Calculated properties

Q: What does r2SCAN meta-GGA give for zinc blende BeO with Zn on 16.7% of the cation sites (stress-free, one quasi-random Be40Zn8O48 cell) (remark: not checked against measurements)?
A: The energy relative to the wurtzite phase is 8.6 meV per formula unit.